Computed values

At the r2SCAN with the coupling to phonons level, Al1 C4 Sc3 in Cm (spin-orbit: if heavy) shows an electronic heat capacity coefficient calculated with r2SCAN, after any correction for spin-orbit interaction of 3.06 mJ/(mol K²).

At the r2SCAN with the coupling to phonons level, Sc5Ru3 in P63/mcm shows an electronic heat capacity coefficient calculated with r2SCAN, after any correction for spin-orbit interaction of 18.85 mJ/(mol K²).

At the Eliashberg theory (on r2SCAN's linear response, with PBEsol's spin-orbit correction) level, Bi2 Sc6 Tc1 in P-62m shows an electronic heat capacity coefficient calculated with r2SCAN, after any correction for spin-orbit interaction of 9.10 mJ/(mol K²), a Tc (anisotropic Eliashberg, r2SCAN, any SOC correction included) of 0.0 K, a λ of 0.21, a Tc (isotropic Migdal–Eliashberg) of 0.0 K, a λ × mean-squared phonon energy from r2SCAN (SOC correction included, if any) of 75 meV² and an Allen-Dynes logarithmic average frequency ωln (r2SCAN, any SOC correction included) of 15.6 meV.

At the Eliashberg theory (on r2SCAN's linear response, with PBEsol's spin-orbit correction) level, C1 Hf2 N1 in R-3m shows an electronic heat capacity coefficient calculated with r2SCAN, after any correction for spin-orbit interaction of 3.05 mJ/(mol K²), a Tc (anisotropic Eliashberg, r2SCAN, any SOC correction included) of 1.6 K, a λ of 0.47, a Tc (isotropic Migdal–Eliashberg) of 1.5 K, a London magnetic penetration depth of the defect-free crystal (r2SCAN plus any SOC correction) of 34 nm and a clean-limit coherence length (r2SCAN, with any SOC correction) of 612 nm.

At the r2SCAN with the coupling to phonons level, Nb4SiC3 MAX phase shows an electronic heat capacity coefficient calculated with r2SCAN, after any correction for spin-orbit interaction of 14.47 mJ/(mol K²).

According to r2SCAN with the coupling to phonons, Y3GaSe2 in Immm has an electronic heat capacity coefficient calculated with r2SCAN, after any correction for spin-orbit interaction of 3.07 mJ/(mol K²).

According to Eliashberg theory (on r2SCAN's linear response, with PBEsol's spin-orbit correction), Sc3 Te4 in R3m has an electronic heat capacity coefficient calculated with r2SCAN, after any correction for spin-orbit interaction of 7.69 mJ/(mol K²), a Tc (anisotropic Eliashberg, r2SCAN, any SOC correction included) of 0.0 K, a λep (r2SCAN, with any SOC correction) of 0.33, a Tc (iso. Eliashberg, r2SCAN, incl. any SOC correction) of 0.0 K, a λ⟨ω²⟩ of 91.6 meV² and an Allen-Dynes logarithmic average frequency ωln (r2SCAN, any SOC correction included) of 13.8 meV.

According to Eliashberg theory (on r2SCAN's linear response, with PBEsol's spin-orbit correction), Au1 Sb2 in Pa-3 has an electronic heat capacity coefficient calculated with r2SCAN, after any correction for spin-orbit interaction of 3.86 mJ/(mol K²), a Tc (anisotropic Eliashberg, r2SCAN, any SOC correction included) of 0.2 K, a λep (r2SCAN, with any SOC correction) of 0.40, a Tc (iso. Eliashberg, r2SCAN, incl. any SOC correction) of 0.2 K, a London magnetic penetration depth of the defect-free crystal (r2SCAN plus any SOC correction) of 50 nm and a clean-limit coherence length (r2SCAN, with any SOC correction) of 4287 nm.

According to r2SCAN with the coupling to phonons, B4 Ti1 Y1 in P6/mmm has an electronic heat capacity coefficient calculated with r2SCAN, after any correction for spin-orbit interaction of 4.37 mJ/(mol K²).

At the r2SCAN with the coupling to phonons level, Al2 Cu1 Ti1 in P4/mmm shows an electronic heat capacity coefficient calculated with r2SCAN, after any correction for spin-orbit interaction of 4.73 mJ/(mol K²).

According to r2SCAN with the coupling to phonons, B1 N3 Ti4 in Cmcm (spin-orbit: if heavy) has an electronic heat capacity coefficient calculated with r2SCAN, after any correction for spin-orbit interaction of 13.62 mJ/(mol K²).

According to r2SCAN with the coupling to phonons, orthorhombic PdGe has an electronic heat capacity coefficient calculated with r2SCAN, after any correction for spin-orbit interaction of 1.59 mJ/(mol K²).